Simulation summary

compound; space group; method; remark; direct absorption edge (α = 1 μm⁻¹) [eV]; calculated absorption threshold measured from the band-gap energy [eV]; direct absorption edge (α = 10 μm⁻¹) [eV]; absorption coefficient at 589 nm from direct transitions [per μm]; ideal solar cell efficiency for a 0.5 μm thick absorber with direct absorption only [%]
Cs₂Li₂BaBr₆; C2/m; r²SCAN+rVV10 shifted to the HSE06 gap; -; 5.69; 0.21; 6.43; 0.00; 0.0
Cs₃PbIn₃Br₈; R3̄m; r²SCAN+rVV10 shifted to the HSE06 gap; -; 3.76; 0.56; 4.19; 0.00; 0.7
aluminum arsenate; Cmcm; r²SCAN shifted to the HSE06 gap; -; 5.28; 0.19; 6.56; 0.00; 0.0
Y₃Ga₅ZrO₁₄; P321; r²SCAN shifted to the HSE06 gap; -; 5.59; 0.06; 6.23; 0.00; 0.0
La2NIBr2; C2/m; r²SCAN+rVV10 shifted to the HSE06 gap; -; 2.96; 0.26; 4.10; 0.00; 4.6
Tutton salt Tl₂Ni(SeO₄)₂·6H₂O; -; r²SCAN+U shifted to the HSE06 gap; -; 5.53; 0.21; 5.78; 0.00; 0.0
In₂USnO₈; Cmmm; r²SCAN shifted to the HSE06 gap; -; 3.70; 0.12; 4.38; 0.00; 0.5
Pb₃GeBr₈; R3̄m; r²SCAN+rVV10 shifted to the HSE06 gap; -; 3.55; 0.82; 4.21; 0.00; 1.8
Ca2PbCoCl8; P2/m; r²SCAN+U+rVV10 shifted to the HSE06 gap; -; 3.98; 0.11; 5.70; 0.00; 0.1
CdSn₂Cl₆; C2/m; r²SCAN+rVV10 shifted to the HSE06 gap; -; 4.07; 0.34; 4.55; 0.00; 0.0
Rb₂HPO₃; Pnma; r²SCAN shifted to the HSE06 gap; -; 7.07; 0.34; 7.68; 0.00; 0.0
Cs₃RbMg₂Br₈; P3̄m1; r²SCAN+rVV10 shifted to the HSE06 gap; -; 5.42; 0.07; 6.56; 0.00; 0.0
C₂H₃F₂NO; P2₁/c; r²SCAN+rVV10 shifted to the HSE06 gap; -; 6.29; 0.14; 6.69; 0.00; 0.0
CsTb(CO₃)₂; C2/c; r²SCAN shifted to the HSE06 gap; 4f levels left out; 6.76; 0.61; 7.56; 0.00; 0.0
CdIn₆Cl₈; R3̄; r²SCAN+rVV10 shifted to the HSE06 gap; -; 3.21; 0.03; 3.24; 0.00; 2.7
K₃NbF₈; P6₃mc; r²SCAN shifted to the HSE06 gap; -; 5.41; 0.51; 7.74; 0.00; 0.0
C₄H₅IN₄O₂; P1̄; r²SCAN+rVV10 shifted to the HSE06 gap; -; 3.51; 0.10; 3.56; 0.00; 1.2
C₂₂H₂₈N₂O₂S₂; C2; r²SCAN+rVV10 shifted to the HSE06 gap; -; 4.90; 0.68; 5.89; 0.00; 0.0
KLiZn₂Cl₆; C2/c; r²SCAN+rVV10 shifted to the HSE06 gap; -; 5.80; 0.07; 6.37; 0.00; 0.0
Hf₂ON₂; P1; r²SCAN shifted to the HSE06 gap; -; 3.69; 0.56; 4.23; 0.00; 0.9
SnB₅O₇F₃; Cmc2₁; r²SCAN shifted to the HSE06 gap; -; 6.45; 0.17; 6.46; 0.00; 0.0
Cs₂Fe(SO₄)₂·6H₂O; P2₁/c; r²SCAN+U shifted to the HSE06 gap; -; 6.46; 2.15; 8.16; 0.00; 0.0
ScInS3; P21/m; r²SCAN+rVV10 shifted to the HSE06 gap; -; 3.09; 0.34; 3.47; 0.00; 4.1
KBiZn₂Cl₈; R3̄; r²SCAN+rVV10 shifted to the HSE06 gap; -; 4.66; 0.17; 4.93; 0.00; 0.0
Na₂LiBiCl₆; R3; r²SCAN shifted to the HSE06 gap + spin-orbit coupling; -; 3.91; 0.12; 3.91; 0.00; 0.1
CsLiTl2Br8; R32; r²SCAN+rVV10 shifted to the HSE06 gap; -; 2.88; 0.12; 3.14; 0.00; 6.0
K₃Sc₂RhO₆; C2/m; r²SCAN shifted to the HSE06 gap; -; 4.04; 0.11; 4.14; 0.00; 0.0
MnGa₂TeS₃; P1; r²SCAN shifted to the HSE06 gap; -; 2.99; 0.06; 3.29; 0.00; 4.7
C8H9NO6; P-1; r²SCAN+rVV10 shifted to the HSE06 gap; -; 3.88; 0.05; 4.17; 0.00; 0.1
C₄H₂O₄N₂; P2₁/c; r²SCAN+rVV10 shifted to the HSE06 gap; -; 3.94; 0.16; 4.51; 0.00; 0.1
TlBa₂TaO₆; I4/m; r²SCAN shifted to the HSE06 gap; -; 4.54; 0.75; 4.84; 0.00; 0.0
MnAl₂Br₂Cl₆; C2/m; r²SCAN+U+rVV10 shifted to the HSE06 gap; -; 5.65; 0.34; 6.39; 0.00; 0.0